Calculated properties

1. 3C-SiC (space group F-43m) doped with 1.5×10²¹ cm⁻³ Mn occupying 3.12% of the C sites, neutral dopants in periodic images, cell of undoped host at r2SCAN, C$_{s}$, no SOC: HSE06 on r2SCAN geometries (remark: not checked against measurements; another form is close in energy, and other methods may prefer it) minority-spin VB edge shift (doped − undoped), lowest split level -0.368 eV, spectral weight of the lowest-energy component of the split valence band maximum in the minority-spin channel 33 %, doping-induced shift of the second-lowest level of the split valence band edge (minority spin) -0.286 eV, 2nd-lowest E$_{v}$ sublevel spectral weight (minority spin) 25 %, doping shift of the third-lowest component of the split valence band edge, minority spin 0.346 eV, spectral weight, third-lowest split VBM level, minority spin 15 %
2. Fd-3m Si_(1−x)O_x with x = 1.56% (7.7×10²⁰ substitutional O atoms per cm³), neutral dopants in a periodic supercell, undoped r2SCAN lattice parameters, C$_{2v}$ site symmetry, without SOC: HSE06 on r2SCAN geometries (remark: not checked against measurements) energy shift upon doping of the lowest component of the split valence band maximum -0.148 eV, VBM spectral weight (lowest split component) 53 %, dopant-induced energy shift of the second-lowest-lying state split from the valence-band edge 0.045 eV, weight of the second-lowest split VBM level in the spectral function 30 %, energy shift with doping of the third-lowest level split from the valence band edge 1.072 eV, share of spectral weight in the third-lowest sublevel of the split VBM 7 %
3. Si (Fd-3m) with Mn on 1.56% of the Si sites (7.7×10²⁰ cm⁻³), periodic array of neutral dopants, at the undoped r2SCAN lattice, site symmetry -43m, no spin-orbit coupling: HSE06 on r2SCAN geometries (remark: not checked against measurements; the valence band edge is ill-defined) ΔE on doping, lowest split VBM level (majority spin) -0.319 eV, spectral weight carried by the lowest level split from the top of the valence band, for majority spin 59 %, doping-induced shift of the second-lowest level of the split valence band edge (majority spin) 0.882 eV, spectral weight of the second-lowest-energy component of the split valence band maximum in the majority-spin channel 38 %
4. Be-doped Si (Fd-3m, 3.12 at.% substitutional Be, 1.5×10²¹ cm⁻³), neutral dopants on a regular lattice, r2SCAN cell of the dopant-free crystal, SOC off: r2SCAN (remark: not checked against measurements) energy shift upon doping of the lowest component of the split valence band maximum -0.811 eV, VBM spectral weight (lowest split component) 8 %, dopant-induced energy shift of the second-lowest-lying state split from the valence-band edge 0.332 eV, weight of the second-lowest split VBM level in the spectral function 91 %
5. MgZnO2 (Pmc21) with Ga on 12.5% of the Zn sites (2.6×10²¹ cm⁻³), ordered alloy, periodic array of neutral dopants, at the undoped r2SCAN lattice, no spin-orbit coupling: LAK on r2SCAN geometries (remark: not checked against measurements) energy shift upon doping of the lowest component of the split valence band maximum -0.481 eV, VBM spectral weight (lowest split component) 10 %, dopant-induced energy shift of the second-lowest-lying state split from the valence-band edge -0.066 eV, weight of the second-lowest split VBM level in the spectral function 78 %
6. SrTiO$_{3}$ in the cubic Pm-3m structure with 6.25% of the Ti atoms replaced by W (1.0×10²¹ cm⁻³), neutral dopants on a regular lattice, r2SCAN cell of the dopant-free crystal, SOC off: TASK on r2SCAN geometries (remark: not checked against measurements) energy shift upon doping of the lowest component of the split valence band maximum -0.240 eV, VBM spectral weight (lowest split component) 22 %, dopant-induced energy shift of the second-lowest-lying state split from the valence-band edge -0.085 eV, weight of the second-lowest split VBM level in the spectral function 76 %
7. diamond (Fd-3m) with Bi on 1.56% of the C sites (2.8×10²¹ cm⁻³), periodic array of neutral dopants, at the undoped r2SCAN lattice, no spin-orbit coupling: TASK on r2SCAN geometries (remark: not checked against measurements; its carriers are neither clearly free nor bound) energy shift upon doping of the lowest component of the split valence band maximum -1.513 eV, VBM spectral weight (lowest split component) 16 %, dopant-induced energy shift of the second-lowest-lying state split from the valence-band edge 0.298 eV, weight of the second-lowest split VBM level in the spectral function 78 %